Simulation summary

Within HSE, Pb2Si3C4Ge [R3m] (under an applied pressure of 6 GPa) is found to have an electronic density of states near the Fermi level (within about 0.2 eV) of 0.085 states/eV per atom.